Computed values

Within rVV10, ThZr2O6 in C2/m (remark: doubtful: it includes the strain energy of another functional's geometry) is found to have a heat of formation of -3.76 eV/atom.